Computed values

crystal & symmetry & method & remark & result \\
\hline
La₂Ni & C2/m, monoclinic & r2SCAN & the magnetic order is undecided & net moment 0.14 μB per atom \\
Dy₂Mo₂O₇ pyrochlore & - & r2SCAN & - & density 7.75 g/cm³; energy above competing phases 55 meV/atom; states at Fermi level 0.23 per eV per atom \\